First-principles data

crystal; space group; system; method; remark; specific surface energy [J/m2]
tantala (Ta2O5); Cmmm, #65; (010) surface plane, 12.9 Å thick film; DFT-PBEsol; doubtful: it includes the strain energy of another functional's geometry; 0.71
Co2Ni2Cu; Immm; (001) surface, 18.6 Å film; EAM (force field); -; 2.28
B20 iron monosilicide(001) surface; -; 6.6 Å thick film; DFT-PBE; doubtful: it includes the strain energy of another functional's geometry; 2.35
ScCdInO4; R3m; (11-20) surface, 3.5 Å film; DFT-PBE; -; 0.76